alpha-quartz silicon dioxide, Pt$_\text{Si}$ center, total magnetic moment 2 μB for q = 0 and 1 μB for q = -1 by r2SCAN (remark: such values missed their lab check) -> Franck–Condon energy E$_{FC}$ in final charge state 0, from the ground-state geometry of initial charge state -1 0.94 eV, Franck–Condon energy E$_{FC}$ in final charge state -1, from the ground-state geometry of initial charge state 0 0.97 eV
alpha-aluminum oxide, Co$_\text{i}$ center, total magnetic moment 1 μB for q = 0 and 0 μB for q = -1 by HSE06 (remark: one charge is never the lowest (negative U); a lower electronic state was found; such values missed their lab check) -> Franck–Condon energy E$_{FC}$ in final charge state 0, from the ground-state geometry of initial charge state -1 1.87 eV, Franck–Condon energy E$_{FC}$ in final charge state -1, from the ground-state geometry of initial charge state 0 2.17 eV
cubic diamond (carbon), v$_\text{C}$ center, total magnetic moment 0 μB for q = +2 and 1 μB for q = +1 by HSE06 (remark: such values missed their lab check) -> Franck–Condon energy E$_{FC}$ in final charge state +2, from the ground-state geometry of initial charge state +1 0.12 eV, Huang–Rhys factor S for relaxation in charge state +2 from the geometry of charge state +1 1.3, accepting-mode phonon energy ħΩ for charge state +2, along the +2/+1 configuration coordinate 97 meV, Franck–Condon energy E$_{FC}$ in final charge state +1, from the ground-state geometry of initial charge state +2 0.12 eV, Huang–Rhys factor S for relaxation in charge state +1 from the geometry of charge state +2 1.3, accepting-mode phonon energy ħΩ for charge state +1, along the +2/+1 configuration coordinate 96 meV
4H-silicon carbide in P6$_3$mc, v$_\text{Si}$ center, k configuration on the Si sublattice, M(q = -2) = 2 μ_B, M(q = -3) = 1 μ_B by r2SCAN (remark: such values missed their lab check) -> Franck–Condon energy E$_{FC}$ in final charge state -2, from the ground-state geometry of initial charge state -3 0.29 eV, Huang–Rhys factor S for relaxation in charge state -2 from the geometry of charge state -3 3.8, accepting-mode phonon energy ħΩ for charge state -2, along the -2/-3 configuration coordinate 64 meV, Franck–Condon energy E$_{FC}$ in final charge state -3, from the ground-state geometry of initial charge state -2 0.26 eV, Huang–Rhys factor S for relaxation in charge state -3 from the geometry of charge state -2 3.4, accepting-mode phonon energy ħΩ for charge state -3, along the -2/-3 configuration coordinate 66 meV
diamond-cubic germanium, Ru$_\text{Ge}$ center, total magnetic moment 0 μB for q = 0 and 1 μB for q = -1 by HSE06 (remark: such values missed their lab check) -> Franck–Condon energy E$_{FC}$ in final charge state 0, from the ground-state geometry of initial charge state -1 0.11 eV, Huang–Rhys factor S for relaxation in charge state 0 from the geometry of charge state -1 9.9, accepting-mode phonon energy ħΩ for charge state 0, along the 0/-1 configuration coordinate 11 meV, Franck–Condon energy E$_{FC}$ in final charge state -1, from the ground-state geometry of initial charge state 0 0.07 eV, Huang–Rhys factor S for relaxation in charge state -1 from the geometry of charge state 0 5.8, accepting-mode phonon energy ħΩ for charge state -1, along the 0/-1 configuration coordinate 11 meV
wurtzite gallium(III) nitride, v$_\text{Ga}$ center, total magnetic moment 1 μB for q = -2 and 0 μB for q = -3 by DD-r²SCAN (remark: such values missed their lab check) -> Franck–Condon energy E$_{FC}$ in final charge state -2, from the ground-state geometry of initial charge state -3 0.60 eV, Huang–Rhys factor S for relaxation in charge state -2 from the geometry of charge state -3 14, accepting-mode phonon energy ħΩ for charge state -2, along the -2/-3 configuration coordinate 38 meV, Franck–Condon energy E$_{FC}$ in final charge state -3, from the ground-state geometry of initial charge state -2 0.67 eV, Huang–Rhys factor S for relaxation in charge state -3 from the geometry of charge state -2 14, accepting-mode phonon energy ħΩ for charge state -3, along the -2/-3 configuration coordinate 42 meV
c-silicon, v$_\text{Si}$–Te$_\text{Si}$, total magnetic moment 1 μB for q = +1 and 2 μB for q = 0 by HISS (remark: the spin is unsure; such values missed their lab check) -> Franck–Condon energy E$_{FC}$ in final charge state +1, from the ground-state geometry of initial charge state 0 0.13 eV, Huang–Rhys factor S for relaxation in charge state +1 from the geometry of charge state 0 9.3, accepting-mode phonon energy ħΩ for charge state +1, along the +1/0 configuration coordinate 14 meV, Franck–Condon energy E$_{FC}$ in final charge state 0, from the ground-state geometry of initial charge state +1 0.29 eV, Huang–Rhys factor S for relaxation in charge state 0 from the geometry of charge state +1 21, accepting-mode phonon energy ħΩ for charge state 0, along the +1/0 configuration coordinate 14 meV
β-Si3N4 in P63/m, Pd on Si's site, net spin 1 μB at charge +1 and 2 μB at charge 0 by r2SCAN (remark: the spin is unsure; from an extrapolated curve; such values missed their lab check) -> Franck–Condon energy E$_{FC}$ in final charge state +1, from the ground-state geometry of initial charge state 0 0.46 eV, Huang–Rhys factor S for relaxation in charge state +1 from the geometry of charge state 0 11
baddeleyite-type hafnia, v$_\text{Hf}$ center, M$_{tot}$ = 0 μ_B at q = -2, M$_{tot}$ = 1 μ_B at q = -3, metastable state at q = -2 by DD-r²SCAN (remark: one charge is never the lowest (negative U); a lower electronic state was found; such values missed their lab check) -> Franck–Condon energy E$_{FC}$ in final charge state -2, from the ground-state geometry of initial charge state -3 2.40 eV, Franck–Condon energy E$_{FC}$ in final charge state -3, from the ground-state geometry of initial charge state -2 4.72 eV
IGZO in P2/m, v$_\text{O}$–Zn$_\text{Ga}$, ordered cations, at the O site with nearest neighbours 2 Ga + 2 Zn (d$_{avg}$ = 1.99 Å), spin moment 1 μB in the 0 charge state and 0 μB in the -1 charge state by HSE06 (remark: one charge is never the lowest (negative U); from an extrapolated curve; such values missed their lab check) -> Franck–Condon energy E$_{FC}$ in final charge state -1, from the ground-state geometry of initial charge state 0 0.94 eV, Huang–Rhys factor S for relaxation in charge state -1 from the geometry of charge state 0 37
beta-Ga2O3 in C2/m, As on O's site, on the O site with 3 Ga neighbours at a mean 1.91 Å, net spin 1 μB at charge +2 and 0 μB at charge +1, in a metastable form at charge +1 by HISS (remark: one charge is never the lowest (negative U); such values missed their lab check) -> Franck–Condon energy E$_{FC}$ in final charge state +2, from the ground-state geometry of initial charge state +1 1.21 eV, Huang–Rhys factor S for relaxation in charge state +2 from the geometry of charge state +1 38, accepting-mode phonon energy ħΩ for charge state +2, along the +2/+1 configuration coordinate 27 meV, Franck–Condon energy E$_{FC}$ in final charge state +1, from the ground-state geometry of initial charge state +2 1.22 eV, Huang–Rhys factor S for relaxation in charge state +1 from the geometry of charge state +2 37, accepting-mode phonon energy ħΩ for charge state +1, along the +2/+1 configuration coordinate 28 meV
rocksalt magnesia, P$_\text{O}$ center, total magnetic moment 1 μB for q = +4 and 0 μB for q = +3 by r2SCAN (remark: it has rearranged away from the named sites; one charge is never the lowest (negative U); an unsure charge correction; such values missed their lab check) -> Franck–Condon energy E$_{FC}$ in final charge state +4, from the ground-state geometry of initial charge state +3 1.15 eV, Huang–Rhys factor S for relaxation in charge state +4 from the geometry of charge state +3 18, accepting-mode phonon energy ħΩ for charge state +4, along the +4/+3 configuration coordinate 57 meV, Franck–Condon energy E$_{FC}$ in final charge state +3, from the ground-state geometry of initial charge state +4 1.26 eV, Huang–Rhys factor S for relaxation in charge state +3 from the geometry of charge state +4 19, accepting-mode phonon energy ħΩ for charge state +3, along the +4/+3 configuration coordinate 58 meV
hexagonal La2O3 in P-3m1, vacancy of La, net spin 1 μB at charge 0 and 0 μB at charge -1, in a metastable form at charge -1 by HISS (remark: the same atoms are lower as another defect; such values missed their lab check) -> Franck–Condon energy E$_{FC}$ in final charge state 0, from the ground-state geometry of initial charge state -1 1.51 eV, Huang–Rhys factor S for relaxation in charge state 0 from the geometry of charge state -1 48, accepting-mode phonon energy ħΩ for charge state 0, along the 0/-1 configuration coordinate 28 meV, Franck–Condon energy E$_{FC}$ in final charge state -1, from the ground-state geometry of initial charge state 0 1.64 eV, Huang–Rhys factor S for relaxation in charge state -1 from the geometry of charge state 0 50, accepting-mode phonon energy ħΩ for charge state -1, along the 0/-1 configuration coordinate 30 meV
monoclinic ZrO2 in P21/c, Si on Zr's site, net spin 0 μB at charge 0 and 1 μB at charge -1, in a metastable form at charge 0 by HISS (remark: from an extrapolated curve; such values missed their lab check) -> Franck–Condon energy E$_{FC}$ in final charge state -1, from the ground-state geometry of initial charge state 0 2.25 eV, Huang–Rhys factor S for relaxation in charge state -1 from the geometry of charge state 0 76
bixbyite indium(III) oxide in Ia$\bar{3}$, P$_\text{O}$ center, total magnetic moment 1 μB for q = +2 and 0 μB for q = +1 by HISS (remark: it has rearranged away from the named sites; one charge is never the lowest (negative U); such values missed their lab check) -> Franck–Condon energy E$_{FC}$ in final charge state +2, from the ground-state geometry of initial charge state +1 0.92 eV, Huang–Rhys factor S for relaxation in charge state +2 from the geometry of charge state +1 28, accepting-mode phonon energy ħΩ for charge state +2, along the +2/+1 configuration coordinate 28 meV, Franck–Condon energy E$_{FC}$ in final charge state +1, from the ground-state geometry of initial charge state +2 0.98 eV, Huang–Rhys factor S for relaxation in charge state +1 from the geometry of charge state +2 28, accepting-mode phonon energy ħΩ for charge state +1, along the +2/+1 configuration coordinate 30 meV
rutile titania in P4$_2$/mnm, Ag$_\text{Ti}$ center, total magnetic moment 1 μB for q = -2 and 0 μB for q = -3 by HSE06 (remark: depends on the cell's size; such values missed their lab check) -> Franck–Condon energy E$_{FC}$ in final charge state -2, from the ground-state geometry of initial charge state -3 0.81 eV, Huang–Rhys factor S for relaxation in charge state -2 from the geometry of charge state -3 17, accepting-mode phonon energy ħΩ for charge state -2, along the -2/-3 configuration coordinate 39 meV, Franck–Condon energy E$_{FC}$ in final charge state -3, from the ground-state geometry of initial charge state -2 0.84 eV, Huang–Rhys factor S for relaxation in charge state -3 from the geometry of charge state -2 19, accepting-mode phonon energy ħΩ for charge state -3, along the -2/-3 configuration coordinate 36 meV
zincblende SiGe in F$\bar{4}$3m, Pd$_\text{Si}$ center, ordered alloy, total magnetic moment 1 μB for q = -1 and 0 μB for q = -2 by HISS (remark: the spin is unsure; such values missed their lab check) -> Franck–Condon energy E$_{FC}$ in final charge state -1, from the ground-state geometry of initial charge state -2 0.18 eV, Huang–Rhys factor S for relaxation in charge state -1 from the geometry of charge state -2 15, accepting-mode phonon energy ħΩ for charge state -1, along the -1/-2 configuration coordinate 12 meV, Franck–Condon energy E$_{FC}$ in final charge state -2, from the ground-state geometry of initial charge state -1 0.12 eV, Huang–Rhys factor S for relaxation in charge state -2 from the geometry of charge state -1 13, accepting-mode phonon energy ħΩ for charge state -2, along the -1/-2 configuration coordinate 9 meV